Task: estimate the r2SCAN-D4//ωB97X-D3(BJ) result for the gas-phase dissociative ionization e⁻ + BrCN → CBr + N⁺ + 2 e⁻ (parent molecule: cyanogen bromide).
Answer: thermochemical onset at 0 K 22.62 eV

Q: What does CCSD(T)//ωB97X-D3(BJ) give for the gas-phase dissociative ionization e⁻ + SnMe2F → SnMe2 + F⁺ + 2 e⁻ (remark: not checked against measurements)?
A: The thermochemical onset at 0 K is 21.34 eV.

Task: estimate the HSE06 ΔSCF on r2SCAN geometries result for a Zn atom (neighbours O at 1.92, 1.94 and 1.94 Å; H at 1.64 Å; nearest metal Zn at 2.68 Å; 1.64 Å from the defect) at an O vacancy holding one H (charge -1; as H on metal; the missing O was bonded to 1 In and 3 Zn; nearest metals Zn at 1.5 Å, Zn at 1.8 Å, In at 2.0 Å, Zn at 2.5 Å and Zn at 3.1 Å) in indium zinc oxide (amorphous, 1 In per 3 Zn) (remark: not checked against measurements; a learned potential made the glass; it may ionize in a larger cell; metals trap two of the electrons, and in HSE06 such forms are almost never as stable as charge +1; without the cell's charged background, about 0.2 eV higher per unit of positive charge).
Answer: Zn 2p core-level binding energy shift relative to the Zn average in the defect-free film -0.03 eV

Task: estimate the ωB97M-V//r2SCAN+rVV10 result for an inhibitor layer of (dimethylamino)trimethylsilane (bound by SiMe3(NMe2) + H* → SiC3H9* + C2H7N) on OH-terminated a-MoO3 (4.1 OH/nm²) as a model for molybdenum native oxide (1.46 nm² cell) (remark: r2SCAN+rVV10 missed its lab check on layers' densities and losses; one patch of a glass that a learned potential made).
Answer: saturation coverage θ_sat (filled until no sites remain or further molecules gain over 0.6 eV less than the first) 3.4 molecules per nm²

Task: estimate the r2SCAN-D4//PBE0-D3(BJ) result for the gas-phase reaction BEtCl2 → BHCl2 + C2H4 (remark: the same calculation in ωB97M-V missed its lab check).
Answer: ΔH^‡(298 K), single step 178.0 kJ/mol

Task: estimate the rev-vdW-DF2 result for CHC on Ru(0001) with 5.9 preadsorbed N atoms per nm² (1.02 nm² cell).
Answer: shortest adsorbate-to-substrate C–Ru bond distance 1.99 Å, C–C bond length in the adsorbate 1.37 Å and d(C–H) in the adsorbate 1.09 Å

Q: What does transition-state theory on r2SCAN+rVV10 give for RuO4 adsorbed on hydroxylated monoclinic ZrO2(-111), with 4.5 bridging OH per nm² (1.33 nm² cell) (remark: not checked against measurements; includes a rearrangement of the surface)?
A: The Arrhenius activation energy of molecular desorption at 250 °C is 1.35 eV, the log10(A_des / s⁻¹) for molecular desorption at 250 °C is 17.4, the common logarithm of k_des in s⁻¹ for the molecularly adsorbed species leaving intact at 150 °C is 1.2, the common logarithm of k_des in s⁻¹ for the molecularly adsorbed species leaving intact at 250 °C is 4.3, the common logarithm of k_des in s⁻¹ for the molecularly adsorbed species leaving intact at 350 °C is 6.4 and the common logarithm of k_des in s⁻¹ for the molecularly adsorbed species leaving intact at 450 °C is 7.9.

Q: What does harmonic transition-state theory on optB88-vdW//rev-vdW-DF2 give for the reaction TiI4* + SiI3* → TiI3* + SiI4* on Si-terminated C49-TiSi2(021) (axes a < c < b) (remark: the same calculation in rev-vdW-DF2 missed its lab check on barriers; close to its periodic image, so may depend on the cell's size; further bonds break past the saddle)?
A: The lg(k_rev/s⁻¹) at 300 °C, site-normalised, unit coverages is 13.1.

Task: estimate the harmonic transition-state theory on RPBE//rev-vdW-DF2 result for *CH3CCH → *CH3CC + *H over Mo(110).
Answer: 200 °C forward rate constant, log10(k/s⁻¹) 3.1, 300 °C forward rate constant, log10(k/s⁻¹) 4.9, 400 °C forward rate constant, log10(k/s⁻¹) 6.2, lg(k_rev/s⁻¹) at 300 °C, site-normalised, unit coverages 3.7 and log10 γ at 300 °C, γ = reaction probability per gas-surface collision 0.0

Q: What does r2SCAN+rVV10 give for the reaction Hf(OiPr)4 → Hf(OiPr)3* + OiPr* (Hf(OiPr)4 = tetraisopropoxohafnium) on amorphous WO3 slab with a surface OH density of 4.1 per nm², modeling the native oxide on tungsten (1.46 nm² cell) (remark: one patch of a glass that a learned potential made)?
A: The dTS(Hf–O) of the bond formed in the reaction is 2.02 Å, the dTS(O–W) of the bond formed in the reaction is 1.90 Å, the Hf–O separation at the saddle point for the bond that breaks is 2.99 Å and the lower limit on the imaginary-mode wavenumber at the TS is 54 1/cm.

Task: estimate the LAK on r2SCAN geometries result for an O atom (bonded to 1 In and 2 Ga; 3.59 Å from the defect) at interstitial H (charge -1; as a hydroxyl; nearest metals Ga at 2.3 Å, Ga at 2.8 Å, In at 3.3 Å, In at 3.3 Å and In at 3.6 Å) in amorphous phase of InGaZnO4 (270 K/ps quench) (remark: such values missed their lab check; a learned potential made the glass; metals trap two of the electrons, and in HSE06 such forms are almost never as stable as charge +1).
Answer: oxygen-17 quadrupolar coupling C_Q 4.31 MHz

Task: estimate the HISS result for V_O in a-Ga2O3 (180-atom sample no. 3) (remark: a learned potential made the glass; not checked against measurements).
Answer: Em (long-range, from the deepest site), q = +2 1.73 eV

Task: estimate the optB88-vdW on rev-vdW-DF2 geometries result for an ordered monolayer of the phosphonic acid C8H19O3P (R-PO(OH)2 → RPO3H* + ½ H2, R = octyl) on bare Cu(111) substrate (3.64 molecules per nm², 1 per cell) (remark: not checked against measurements; noisy by about 0.05 eV).
Answer: work function of the unfunctionalized surface 5.08 eV

Task: estimate the ωB97M(2)//PBE0-D3(BJ) result for the gas-phase reaction Si(OMe)3(SMe) → Si(OMe)3 + SMe (remark: not checked against measurements).
Answer: bond dissociation enthalpy, ΔH_298 392.8 kJ/mol

Q: What does r2SCAN give for a Zn atom (neighbours O at 1.92, 1.94, 1.97 and 2.02 Å; nearest metal Zn at 2.93 Å; 4.67 Å from the defect) at an O vacancy (charge +1; the missing O was bonded to 3 Ga; nearest metals Ga at 1.7 Å, Ga at 2.7 Å, Ga at 3.2 Å, Zn at 3.3 Å and Zn at 3.4 Å) in amorphous In-Ga-Zn oxide (In:Ga:Zn = 1:2:1) (remark: a learned potential made the glass; this form is never the stable one in HSE06)?
A: The spin-up minus spin-down s-electron count in the atomic PAW sphere is 0.004 electrons, the p-orbital spin population in the atom's PAW sphere is 0.003 electrons and the d-orbital spin population in the atom's PAW sphere is 0.001 electrons.

Task: estimate the r2SCAN result for a Zn atom (neighbours O at 1.82, 1.85 and 1.91 Å; nearest metal Zn at 2.94 Å; 3.29 Å from the defect) at an O vacancy (charge +2; the missing O was bonded to 3 In and 1 Zn; nearest metals Zn at 2.1 Å, In at 2.4 Å, In at 2.6 Å, In at 2.7 Å and Zn at 2.8 Å) in indium zinc oxide (amorphous, 1 In per 1 Zn) (remark: such values missed their lab check; a learned potential made the glass).
Answer: nuclear quadrupole coupling constant C_Q of ⁶⁷Zn 54.9 MHz and quadrupolar asymmetry parameter ηQ 0.48

Q: What does r2SCAN give for self-trapped holes (a peroxide at charge +2) in amorphous In-Ga-Zn oxide (In:Ga:Zn = 5:1:6) (on atoms within a few Å of an O site at the top of the valence band, originally bonded to Zn at 1.96 Å, Zn at 1.98 Å, Zn at 2.00 Å, In at 2.15 Å, Fermi level at the conduction band minimum, against the perfect film) (remark: a learned potential made the glass; not checked against measurements, and a related check on crystals missed; one site in one model; the holes would rather be in the valence band)?
A: The E_form, charge state +2 is 2.51 eV.

Task: estimate the ωB97M-V without VV10//ωB97X-D3(BJ) result for gaseous GaMe2Et (name: ethyldimethylgallium).
Answer: dipole moment 0.10 D

Q: What does r2SCAN+rVV10 on rescaled rev-vdW-DF2 geometries give for substitutional Ga at the Mo site 0.1 Å below the Mo/Si-terminated (110) surface of tetragonal MoSi2 (remark: the same calculation in rev-vdW-DF2 missed its lab check on pure metals)?
A: The Ga-on-Mo defect formation energy E_f (chemical potentials: gas-phase GaH3 − 3/2 H2 for Ga, elemental solid for Mo) is -0.24 eV and the E_segr from a like site at 4.6 Å depth to this site (negative if exothermic) is -3.20 eV.

Task: estimate the r2SCAN + Boltzmann transport result for rhodium monoboride (RhB) (P6_3/mmc) (remark: this method missed its lab check).
Answer: electron mean free path in the a direction at 295 K, as the ρλ product over the electron-phonon resistivity 26.5 nm, EMFP at 295 K, ∥ c (ρλ product / phonon-limited resistivity) 23.4 nm, current-weighted electron mean free path along the a axis at 295 K 28.0 nm and electron mean free path along [001], weighted by contribution to the current, at 295 K 24.3 nm

Q: What does optB88-vdW//rev-vdW-DF2 give for NiI2* → NiI* + I* on the Si-terminated NiSi2(111) surface (remark: this method puts whole depositions too far uphill)?
A: The ΔE_rxn (species adsorbed separately) is -0.36 eV.

Task: estimate the HSE06-D3(BJ)//r2SCAN+rVV10 result for the etch step CF3I(g) → CF3 (on 1 Hf and 1 O) + I (on 2 Hf) (CF3I breaking its C-I bond) on bare m-HfO2(-111) surface (1.31 nm² cell) (remark: not checked against measurements).
Answer: adsorption energy before reaction (negative if bound) -0.75 eV and ΔE_rxn (separated reactants → product) -3.15 eV

Task: estimate the r2SCAN result for a Ga atom (bonded to 4 O; 3.40 Å from the defect) at interstitial H (charge +1; as a hydroxyl; nearest metals Ga at 2.6 Å, In at 2.6 Å, In at 2.6 Å, In at 3.0 Å and Zn at 3.2 Å) in amorphous In-Ga-Zn oxide (In:Ga:Zn = 3:1:1) (remark: not checked against measurements; a learned potential made the glass; without the cell's charged background, about 0.2 eV higher per unit of positive charge; with the core hole its sign may differ).
Answer: initial-state contribution to the Ga 1s binding energy shift from the average over Ga atoms in the defect-free film 0.12 eV and initial-state Ga 1s core-level shift (CLS) from the same atom's binding energy in the pristine structure 0.01 eV

Task: estimate the r2SCAN+rVV10 result for Co(CO)3(NO) adsorbed on amorphous SiO2 with 4.1 OH per nm² (coverage 0.69 per nm², intact) (remark: one small patch, and a learned potential made the glass; the surface is metastable, as it has a lower form).
Answer: net Bader charge of the adsorbate 0.00 e and adsorption-induced vacuum level shift 0.05 eV

Task: estimate the optB88-vdW//rev-vdW-DF2 result for the reaction CH3CH(CH3)OH* → CH3CH(CH2)OH* + H* on Rh(111) (remark: the same calculation in rev-vdW-DF2 missed its lab check).
Answer: forward activation barrier from the adsorbed reactant 0.78 eV and transition-state energy referenced to the vapor-phase reactant -0.11 eV

Task: estimate the transition-state theory on rev-vdW-DF2//r2SCAN+rVV10 result for HfCl4 adsorbed on a full inhibitor layer of benzotriazole (bound by benzotriazole → C6H5N3*; 2.0 per nm²) on bare W(110) (1.48 nm² cell) (remark: not checked against measurements; with estimated vibrations).
Answer: Arrhenius activation energy of molecular desorption at 250 °C 1.10 eV, common logarithm of k_des in s⁻¹ for the molecularly adsorbed species leaving intact at 150 °C 5.2, common logarithm of k_des in s⁻¹ for the molecularly adsorbed species leaving intact at 250 °C 7.7 and common logarithm of k_des in s⁻¹ for the molecularly adsorbed species leaving intact at 350 °C 9.4

Q: What does r2SCAN give for an ordered alloy with C on 1 of 8 Al sites in AlN (P63mc) (wurtzite structure, neutral Al7CN8 cell of symmetry P3m1, in shear on (10-10) along [-12-10], other stresses relaxed) (remark: run without spin, though a magnetic state lies lower at the highest stress)?
A: The volumetric strain at a shear strain of 1.4% is 0.0 %, the volumetric strain at a shear strain of 3.5% is 0.0 %, the volumetric strain at a shear strain of 7% is 0.0 %, the volumetric strain at a shear strain of 10.5% is -0.1 %, the volumetric strain at a shear strain of 14% is -0.2 % and the volumetric strain at a shear strain of 17.5% is -0.5 %.

Q: What does transition-state theory on r2SCAN+rVV10 (no better than guessing on published processes) give for the initial uptake of RuO4 with no inhibitor on pristine Ru(0001) vs. AlN(0001) (top Al layer capped with 75% NH2 and 25% NH3) (precursor at 10 Pa) (remark: this method missed its lab check on sticking probabilities; first steps on ideal surfaces, not a film's selectivity; the limits are for a further step that takes 1 s or no time; this approach missed its lab check on selectivity; uptake on Ru(0001) may be too high)?
A: The lower bound on log10(r_uptake on Ru(0001) / r_uptake on AlN) at 150 °C is 22.4, the lower bound on log10(r_uptake on Ru(0001) / r_uptake on AlN) at 250 °C is 18.8, the lower bound on log10(r_uptake on Ru(0001) / r_uptake on AlN) at 350 °C is 16.3, the upper estimate of log10 of the uptake rate on Ru(0001) relative to AlN at 150 °C is 28.8, the upper estimate of log10 of the uptake rate on Ru(0001) relative to AlN at 250 °C is 26.6 and the upper estimate of log10 of the uptake rate on Ru(0001) relative to AlN at 350 °C is 25.1.

Task: estimate the r2SCAN result for polar orthorhombic (space group No. 29) ZrO2 co-substituted with La (12.5% of cation sites) and Ge (6.25% of cation sites) plus compensating O-site vacancies (3.12% of O sites) (stress-free, one quasi-random Zr26La4Ge2O62 cell, single domain, axis 1 the long one and 3 along the polarization as counted from fluorite) (remark: not checked against measurements; the polar phase is strongly distorted; a more distorted form of the stress-free polar phase is lower).
Answer: piezoelectric strain coefficient d33 -0.7 pm/V, piezoelectric strain coefficient d31 -3.3 pm/V, piezoelectric strain coefficient d32 -1.0 pm/V, piezoelectric strain coefficient d15 0.3 pm/V, piezoelectric strain coefficient d24 17.1 pm/V and clamped-film piezoelectric coefficient d33,f along c -2.00 pm/V

Q: What does LDA give for polar orthorhombic (Pca21) HfO2 with Sc on 12.5% of the cation sites and compensating vacancies on 3.12% of the O sites ((001) film at -2% biaxial strain, one quasi-random Hf28Sc4O62 cell, single domain, axis 1 the long one and 3 along the polarization as counted from fluorite) (remark: not checked against measurements)?
A: The elastic modulus C44 is 83 GPa, the elastic modulus C55 is 85 GPa and the elastic modulus C66 is 127 GPa.

Q: What does r2SCAN molecular dynamics give for the recoil ejection of Cl from the surface of initially clean asymmetric-dimer Si(100)-p(2×2) with HCl added to a coverage of 1.7 × 10¹⁴ cm⁻² (kick along the outward normal to the Cl atom, which has 1 Cl-Si bond to the surface and is outermost, 1.18 nm² cell at 0 K) (remark: not checked against measurements)?
A: The estimated final outward KE of ejected Cl following a recoil of 5.04 eV is 0.14 eV and the estimated final outward KE of ejected Cl following a recoil of 6.06 eV is 1.39 eV.

Task: estimate the RPBE result for Mg segregated to the coincidence interface between Cu(111) and Ru(0001) (one solute atom per 0.72 nm², matched at 13:12 surface cells, rotated by 16.1°, Ru strained by -2.7% and -2.7%) (remark: the same calculation in r2SCAN missed its lab check; an idealized interface, with no sites tried inside the Ru; the conductor would break within itself first).
Answer: change in Griffith work of interfacial separation per solute atom (Rice-Wang, negative if embrittling), solute on the ruthenium fracture surface -0.12 eV